Zn2SrAs2 (P-3m1, trigonal); r²SCAN+rVV10; lattice thermal conductivity along the a axis at 300 K from the Boltzmann transport equation with r2SCAN 6.57 W/(m·K); κ_L along b at 300 K (r2SCAN, phonon BTE) 6.57 W/(m·K); κ_ph ∥ c (300 K, BTE, r2SCAN) 3.78 W/(m·K); phonon mean free path at which the normalized cumulative κ_L reaches 0.5 (BTE with r2SCAN, T = 300 K) 49.3 nm; directionally averaged lattice thermal conductivity κ_l at 300 K for a monoisotopic composition (Peierls–Boltzmann equation, r2SCAN) 5.69 W/(m·K); Γ_4ph/Γ_total of heat-carrying phonons at 300 K (r2SCAN, BTE) 7.5 %
ordered ZnGe0.5Si0.5N2 (P2_1, monoclinic); r2SCAN meta-GGA; lattice thermal conductivity along the a axis at 300 K from the Boltzmann transport equation with r2SCAN 43.90 W/(m·K); κ_L along b at 300 K (r2SCAN, phonon BTE) 53.07 W/(m·K); κ_ph ∥ c (300 K, BTE, r2SCAN) 46.09 W/(m·K); phonon mean free path at which the normalized cumulative κ_L reaches 0.5 (BTE with r2SCAN, T = 300 K) 524.3 nm; directionally averaged lattice thermal conductivity κ_l at 300 K for a monoisotopic composition (Peierls–Boltzmann equation, r2SCAN) 50.28 W/(m·K); Γ_4ph/Γ_total of heat-carrying phonons at 300 K (r2SCAN, BTE) 3.5 %
B1 gallium mononitride; r2SCAN meta-GGA; lattice thermal conductivity along the a axis at 300 K from the Boltzmann transport equation with r2SCAN 10.84 W/(m·K); κ_L along b at 300 K (r2SCAN, phonon BTE) 10.84 W/(m·K); κ_ph ∥ c (300 K, BTE, r2SCAN) 10.84 W/(m·K); phonon mean free path at which the normalized cumulative κ_L reaches 0.5 (BTE with r2SCAN, T = 300 K) 21.3 nm; directionally averaged lattice thermal conductivity κ_l at 300 K for a monoisotopic composition (Peierls–Boltzmann equation, r2SCAN) 10.90 W/(m·K); Γ_4ph/Γ_total of heat-carrying phonons at 300 K (r2SCAN, BTE) 10.6 % [experiment: GaN (P63mc): thermal conductivity 2 W/(cm K), or 200 W/(m K) (single crystal, 1e+18 carriers per cm³, in the basal plane, 298 K, n-type, laser flash), thermal conductivity 200 W/(m K) (along c)]
Tb2BaTe4 (Pnma, orthorhombic); r2SCAN meta-GGA; lattice thermal conductivity along the a axis at 300 K from the Boltzmann transport equation with r2SCAN 0.92 W/(m·K); κ_L along b at 300 K (r2SCAN, phonon BTE) 2.15 W/(m·K); κ_ph ∥ c (300 K, BTE, r2SCAN) 1.15 W/(m·K); phonon mean free path at which the normalized cumulative κ_L reaches 0.5 (BTE with r2SCAN, T = 300 K) 22.6 nm; directionally averaged lattice thermal conductivity κ_l at 300 K for a monoisotopic composition (Peierls–Boltzmann equation, r2SCAN) 1.42 W/(m·K); Γ_4ph/Γ_total of heat-carrying phonons at 300 K (r2SCAN, BTE) 8.2 %
strontium boroarsenate (SrBAsO5) (P3_1, trigonal); r2SCAN meta-GGA; lattice thermal conductivity along the a axis at 300 K from the Boltzmann transport equation with r2SCAN 1.86 W/(m·K); κ_L along b at 300 K (r2SCAN, phonon BTE) 1.86 W/(m·K); κ_ph ∥ c (300 K, BTE, r2SCAN) 3.60 W/(m·K); phonon mean free path at which the normalized cumulative κ_L reaches 0.5 (BTE with r2SCAN, T = 300 K) 18.5 nm; directionally averaged lattice thermal conductivity κ_l at 300 K for a monoisotopic composition (Peierls–Boltzmann equation, r2SCAN) 2.46 W/(m·K); Γ_4ph/Γ_total of heat-carrying phonons at 300 K (r2SCAN, BTE) 14.0 %
MnCuO2 (C2/m, monoclinic); r2SCAN meta-GGA (remark: without scattering by spins); lattice thermal conductivity along the a axis at 300 K from the Boltzmann transport equation with r2SCAN 9.51 W/(m·K); κ_L along b at 300 K (r2SCAN, phonon BTE) 26.37 W/(m·K); κ_ph ∥ c (300 K, BTE, r2SCAN) 29.75 W/(m·K); directionally averaged lattice thermal conductivity κ_l at 300 K for a monoisotopic composition (Peierls–Boltzmann equation, r2SCAN) 22.38 W/(m·K); r2SCAN Boltzmann-transport lattice thermal conductivity κ_l along the best-conducting direction at 300 K 30.69 W/(m·K)
dolomite-type barium titanium borate; r2SCAN meta-GGA; lattice thermal conductivity along the a axis at 300 K from the Boltzmann transport equation with r2SCAN 3.62 W/(m·K); κ_L along b at 300 K (r2SCAN, phonon BTE) 3.62 W/(m·K); κ_ph ∥ c (300 K, BTE, r2SCAN) 0.97 W/(m·K); phonon mean free path at which the normalized cumulative κ_L reaches 0.5 (BTE with r2SCAN, T = 300 K) 2.2 nm; directionally averaged lattice thermal conductivity κ_l at 300 K for a monoisotopic composition (Peierls–Boltzmann equation, r2SCAN) 2.77 W/(m·K); Γ_4ph/Γ_total of heat-carrying phonons at 300 K (r2SCAN, BTE) 21.7 %
BT2 (BaTi2O5) (Pnma, orthorhombic); r2SCAN meta-GGA; lattice thermal conductivity along the a axis at 300 K from the Boltzmann transport equation with r2SCAN 2.67 W/(m·K); κ_L along b at 300 K (r2SCAN, phonon BTE) 5.34 W/(m·K); κ_ph ∥ c (300 K, BTE, r2SCAN) 3.54 W/(m·K); phonon mean free path at which the normalized cumulative κ_L reaches 0.5 (BTE with r2SCAN, T = 300 K) 25.7 nm; directionally averaged lattice thermal conductivity κ_l at 300 K for a monoisotopic composition (Peierls–Boltzmann equation, r2SCAN) 3.87 W/(m·K); Γ_4ph/Γ_total of heat-carrying phonons at 300 K (r2SCAN, BTE) 4.8 % [experiment: BaTi2O5 (C2): thermal conductivity 0.0302 W/(cm K) (328.3 K)]
MnNiLiO4 (Imma, orthorhombic); r2SCAN meta-GGA (remark: without scattering by spins); lattice thermal conductivity along the a axis at 300 K from the Boltzmann transport equation with r2SCAN 22.33 W/(m·K); κ_L along b at 300 K (r2SCAN, phonon BTE) 22.77 W/(m·K); κ_ph ∥ c (300 K, BTE, r2SCAN) 17.05 W/(m·K); directionally averaged lattice thermal conductivity κ_l at 300 K for a monoisotopic composition (Peierls–Boltzmann equation, r2SCAN) 21.14 W/(m·K); r2SCAN Boltzmann-transport lattice thermal conductivity κ_l along the best-conducting direction at 300 K 22.77 W/(m·K)
Al2GaN3 (Cm, monoclinic); r2SCAN meta-GGA; lattice thermal conductivity along the a axis at 300 K from the Boltzmann transport equation with r2SCAN 110.27 W/(m·K); κ_L along b at 300 K (r2SCAN, phonon BTE) 156.20 W/(m·K); κ_ph ∥ c (300 K, BTE, r2SCAN) 116.45 W/(m·K); phonon mean free path at which the normalized cumulative κ_L reaches 0.5 (BTE with r2SCAN, T = 300 K) 622.1 nm; directionally averaged lattice thermal conductivity κ_l at 300 K for a monoisotopic composition (Peierls–Boltzmann equation, r2SCAN) 134.66 W/(m·K); Γ_4ph/Γ_total of heat-carrying phonons at 300 K (r2SCAN, BTE) 2.0 %
Cu2BeSiTe4 (I-4); r²SCAN+rVV10; lattice thermal conductivity along the a axis at 300 K from the Boltzmann transport equation with r2SCAN 12.65 W/(m·K); κ_L along b at 300 K (r2SCAN, phonon BTE) 12.65 W/(m·K); κ_ph ∥ c (300 K, BTE, r2SCAN) 12.21 W/(m·K); phonon mean free path at which the normalized cumulative κ_L reaches 0.5 (BTE with r2SCAN, T = 300 K) 173.2 nm; directionally averaged lattice thermal conductivity κ_l at 300 K for a monoisotopic composition (Peierls–Boltzmann equation, r2SCAN) 12.95 W/(m·K); relative weight of four-phonon processes in the scattering of heat-conducting phonons at 300 K from r2SCAN with van der Waals interactions 13.3 %
Zn2OSe (I-42d, tetragonal); r2SCAN meta-GGA; lattice thermal conductivity along the a axis at 300 K from the Boltzmann transport equation with r2SCAN 10.84 W/(m·K); κ_L along b at 300 K (r2SCAN, phonon BTE) 10.84 W/(m·K); κ_ph ∥ c (300 K, BTE, r2SCAN) 12.28 W/(m·K); phonon mean free path at which the normalized cumulative κ_L reaches 0.5 (BTE with r2SCAN, T = 300 K) 93.9 nm; directionally averaged lattice thermal conductivity κ_l at 300 K for a monoisotopic composition (Peierls–Boltzmann equation, r2SCAN) 11.82 W/(m·K); Γ_4ph/Γ_total of heat-carrying phonons at 300 K (r2SCAN, BTE) 9.7 %
GaSiP (Imm2, orthorhombic); r²SCAN+rVV10; lattice thermal conductivity along the a axis at 300 K from the Boltzmann transport equation with r2SCAN 54.12 W/(m·K); κ_L along b at 300 K (r2SCAN, phonon BTE) 47.74 W/(m·K); κ_ph ∥ c (300 K, BTE, r2SCAN) 47.16 W/(m·K); phonon mean free path at which the normalized cumulative κ_L reaches 0.5 (BTE with r2SCAN, T = 300 K) 678.2 nm; directionally averaged lattice thermal conductivity κ_l at 300 K for a monoisotopic composition (Peierls–Boltzmann equation, r2SCAN) 51.13 W/(m·K); Γ_4ph/Γ_total of heat-carrying phonons at 300 K (r2SCAN, BTE) 5.8 %
AlZn2NaS4 (I-42m, tetragonal); r²SCAN+rVV10; lattice thermal conductivity along the a axis at 300 K from the Boltzmann transport equation with r2SCAN 5.86 W/(m·K); κ_L along b at 300 K (r2SCAN, phonon BTE) 5.86 W/(m·K); κ_ph ∥ c (300 K, BTE, r2SCAN) 4.98 W/(m·K); phonon mean free path at which the normalized cumulative κ_L reaches 0.5 (BTE with r2SCAN, T = 300 K) 65.7 nm; directionally averaged lattice thermal conductivity κ_l at 300 K for a monoisotopic composition (Peierls–Boltzmann equation, r2SCAN) 5.65 W/(m·K); Γ_4ph/Γ_total of heat-carrying phonons at 300 K (r2SCAN, BTE) 13.8 %
CuPt-ordered GaAs0.5P0.5; r²SCAN+rVV10; lattice thermal conductivity along the a axis at 300 K from the Boltzmann transport equation with r2SCAN 44.28 W/(m·K); κ_L along b at 300 K (r2SCAN, phonon BTE) 44.28 W/(m·K); κ_ph ∥ c (300 K, BTE, r2SCAN) 40.50 W/(m·K); phonon mean free path at which the normalized cumulative κ_L reaches 0.5 (BTE with r2SCAN, T = 300 K) 361.5 nm; directionally averaged lattice thermal conductivity κ_l at 300 K for a monoisotopic composition (Peierls–Boltzmann equation, r2SCAN) 44.22 W/(m·K); Γ_4ph/Γ_total of heat-carrying phonons at 300 K (r2SCAN, BTE) 8.4 % [experiment: GaAs0.5P0.5 (alloy, F-43m): thermal conductivity 0.14 W/(cm K) (polycrystal, 273 K, Te-, Se- or Si-doped, n = 2-4e18 cm-3)]
ZnLaPO (P4/nmm, tetragonal); r2SCAN meta-GGA; lattice thermal conductivity along the a axis at 300 K from the Boltzmann transport equation with r2SCAN 10.06 W/(m·K); κ_L along b at 300 K (r2SCAN, phonon BTE) 10.06 W/(m·K); κ_ph ∥ c (300 K, BTE, r2SCAN) 3.73 W/(m·K); phonon mean free path at which the normalized cumulative κ_L reaches 0.5 (BTE with r2SCAN, T = 300 K) 30.5 nm; directionally averaged lattice thermal conductivity κ_l at 300 K for a monoisotopic composition (Peierls–Boltzmann equation, r2SCAN) 8.06 W/(m·K); Γ_4ph/Γ_total of heat-carrying phonons at 300 K (r2SCAN, BTE) 6.8 %